Computed values

With DFT (r2SCAN), we obtain for the (10-11) surface of Co3Ni2 [R-3m] (6.3 Å film) a specific surface energy of 2.65 J/m2.

Calculations on the (100) face of ZnMg2S2Se [Cmc2_1] (t_film = 6.0 Å) with DFT (LDA) (remark: doubtful: it includes the strain energy of another functional's geometry) yield a specific surface energy of 0.69 J/m2.

Calculations on GaYIn [P-62m] with DFT (r2SCAN) yield a heat of formation of -0.61 eV atom⁻¹.

Calculations on Co substituting for Pt (site 1 of 4) in Pt9ZnIn2 [P4/mmm] (1 in 18) with DFT (PBEsol) yield a lattice parameter a of 3.962 Å, a length of lattice vector c of 11.70 Å, an avg. dopant–NN distance (12 neighbors) of 2.704 Å and a ΔV_atom/V_atom of -0.969 %.